DFT results

## Tl₅MnBr₈ in C2
r2SCAN+U+rVV10 results
conduction-band effective mass: 4.70 m_e

## K₂H₂Po in C2/c
r2SCAN+rVV10 results
conduction-band effective mass: 0.96 m_e

## K₂PbZn₂S₄ in C2/m
r2SCAN+rVV10 results
conduction-band effective mass: 0.53 m_e

## Ag₂H₂P₂O₇ in Fddd
r2SCAN meta-GGA results
conduction-band effective mass: 0.51 m_e

## KNd(NH₂)₄ in C2/c
r2SCAN meta-GGA results
conduction-band effective mass: 0.49 m_e

## C₁₁H₁₁Br₂N₂Sb in P2₁/m
r2SCAN+rVV10 results
conduction-band effective mass: 2.30 m_e

## GaNpCl₄ in R-3m
r2SCAN+rVV10 results
conduction-band effective mass: 16.00 m_e

## C₂₅H₃₂F₆NO₂PRu in P1
r2SCAN+rVV10 results
conduction-band effective mass: 3.60 m_e